First-principles data

Sr₂BiNbO₆ [Amm2] | GGA-PBE (remark: doubtful) | harmonic average of the effective mass of holes over crystal directions 2.500 m_0
CdI2-type MgBr₂ [P3̄m1], +0.5% biaxial strain in the (0001) plane | PBE+D3(BJ) | minimum optical phonon frequency ω_min at the Γ point (imaginary modes negative) 93.45 1/cm | mean high-frequency relative permittivity 3.421
ZrS2 [P21/c] | LDA | conduction-band effective mass 0.53 m_0
BaTiNi₂Sb₂ [R3m], +2% uniaxial strain along [0001], other dimensions held | GGA-PBEsol | mean nearest-neighbor separation 2.567 angstrom | min. Ni–1NN distance 2.268 angstrom | longest Ni bond length in the first coordination shell 2.612 angstrom
Y3TlZnP4 [P-43m] | GGA-PBE | average volume per atom 30 Å^3/atom
Ti2CO2 [I-4m2], +1% uniaxial strain along [100] | HSE06 | calculated band-gap energy 1.9 eV
Mo₃WS₈, free-standing 2D crystal, +1.6% biaxial strain in its plane | LDA | ionization energy 6.1 eV
GdNi₂Si₃ [P6/mmm] | PET-OMat-S (machine-learned potential) | minimum optical phonon frequency ω_min at the Γ point (imaginary modes negative) 120.2 1/cm